1. ordered inverse spinel zinc orthostannate (space group P4122), substitutional beryllium impurity at the zinc site, at the 4a Wyckoff position with 6 O nearest neighbours, average distance 2.13 Å: HSE06 (remark: a charge may not be stable) FWHM at 300 K of the luminescence from electron capture by a centre of charge +1 0.67 eV